Within ωB97X-D3(BJ), the transition state of the gas-phase ligand exchange Ni(CH2CHCH2)Cp + SiCl(CH3)3 → NiCpCl + Si(CH2CHCH2)(CH3)3 (singlet pathway) is found to have a r_Si–C (forming bond) of 2.18 Å and a Mayer bond order of the forming Si-C bond of 0.49.

the BH3···SiH3CH3 product complex formed by gas-phase ligand exchange between BH2CH3 and SiH4 (spin-zero state) was studied in ωB97X-D3(BJ), where its r_Si–C (bond formed during the reaction) equals 1.86 Å and its Mayer bond order for the silicon–carbon bond established in the course of the reaction equals 1.15.

the first transition state in the aqueous cleavage of the Si-C bond of SiF3-CH2SiH3 (a cluster model of SiC or SiCO) by two HF (3 further explicit waters, etchant at 1 mol/L, its parts already together, associative path; at this point: Si-F forms and H transfer) was studied in B3LYP-D4/C-PCM, where its interatomic distance r(Si-C) for the bond to the departing group equals 1.830 Å, its imag. freq. (abs. value) equals 138 cm-1, its length of the partially formed Si-F bond equals 2.338 Å and its angle of the bond being formed to the leaving-group bond equals 83 degrees.

Within ωB97X-D3(BJ), the reactant complex of the gas-phase ligand exchange Al(CH3CH(CH3)O)(CH3)2 + SiCl(CH3)3 → Al(CH3CH(CH3)O)(CH3)Cl + Si(CH3)4 (spin-zero state) is found to have a r_Si–C (bond formed during the reaction) of 3.94 Å and a Mayer bond order for the silicon–carbon bond established in the course of the reaction of 0.00.

Within ωB97X-D3(BJ), the transition state of the gas-phase ligand exchange TiH(CH3)Cp2 + SiH4 → TiH2Cp2 + SiH3CH3 (singlet path) is found to have a r_Si–C (forming bond) of 2.13 Å and a Mayer bond order of the forming Si-C bond of 0.62.

Within ωB97X-D3(BJ), the transition state of the gas-phase reaction Hf(CH3)2Cp2 + SiH(NH2)3 → HfH(CH3)2Cp + Si(NH2)3(cyclo[CHCHCHCHCH]) (singlet path; second reactant: a molecular model of a hydride on nitride; surface modeled: silicon nitride) (remark: another of the model's groups binds in the highest saddle, which may lie too low) is found to have a r_Si–C (forming bond) of 2.20 Å and a Mayer bond order of the forming Si-C bond of 0.58.

Within ωB97X-D3(BJ), the prereaction complex for the ligand exchange Ta(CH3)3Cl2(g) + SiH3N(CH3)2(g) → Ta(N(CH3)2)(CH3)2Cl2(g) + SiH3CH3(g) (spin-zero state) is found to have a r_Si–C (bond formed during the reaction) of 3.67 Å and a Mayer bond order for the silicon–carbon bond established in the course of the reaction of 0.00.

Within ωB97X-D3(BJ), the post-reaction complex of the silylation Zn(C2H5)2 + Si2Cl6 → Zn(SiCl3)(C2H5) + SiCl3CH2CH3 in the gas phase (spin-zero state) is found to have a r_Si–C (bond formed during the reaction) of 1.84 Å and a Mayer bond order for the silicon–carbon bond established in the course of the reaction of 1.15.

the third transition state in the aqueous cleavage of the Si-C bond of SiF3-CH=CH2 (a cluster model of a low-k film, as made or after a plasma) by water (3 further explicit waters, in pure water, associative path; at this point: Si-O forms, Si-C breaks and 2 H transfers) was studied in B3LYP-D4/C-PCM, where its interatomic distance r(Si-C) for the bond to the departing group equals 1.981 Å, its imag. freq. (abs. value) equals 828 cm-1, its length of the partially formed Si-O bond equals 3.274 Å and its angle of the bond being formed to the leaving-group bond equals 54 degrees.

Within ωB97X-D3(BJ), the transition state of the gas-phase reaction CoCp(CO)2 + Si(OCH3)(OSiH3)3 → Co(CH3O)(CO)2 + Si(OSiH3)3(cyclo[CHCHCHCHCH]) (triplet path, step 2 of 2; second reactant: a molecular model of a methoxy group; surface modeled: silica) is found to have a r_Si–C (bond formed during the reaction) of 1.89 Å and a Mayer bond order for the silicon–carbon bond established in the course of the reaction of 0.96.

Within B3LYP-D4/C-PCM, the intermediate in the aqueous cleavage of the Si-C bond of Si(OH)F2-CH3 (a cluster model of a low-k organosilicate) by HF with H3O⁺ (3 further explicit waters, etchant at 1 mol/L, its parts already together, associative path; at this point: adduct) is found to have an interatomic distance r(Si-C) for the bond to the departing group of 1.857 Å.

Within ωB97X-D3(BJ), the ligand-exchange pathway from SiHCl3 + Ga(CH3)3 to SiHCl2CH3 + Ga(CH3)2Cl in the gas phase is found to have a r_Si–C (new bond in product 1) of 1.85 Å, a Mayer bond order of the new Si-C bond in the first product of 1.15, a Hirshfeld stockholder charge on the first product's silicon atom of 0.36 e, a distance between the newly bonded Ga and Cl atoms in the second product of 2.17 Å, a Ga-Cl Mayer BO (bond formed, product 2) of 1.04 and a Hirshfeld partial charge q(Ga) in the second product of 0.53 e.